First-principles data

r²SCAN run on tetragonal PbSn2SSe2 [I4/mmm, #139], (110)-oriented surface, 8.9 Å film finished: calculated lowest direct bandgap = 0.536 eV
HSE06+D3 run on trigonal lithium platinum bromide (Li2PtBr6) [P-31m, #162], 2D sheet, 1 layer finished: calculated lowest direct bandgap = 3.219 eV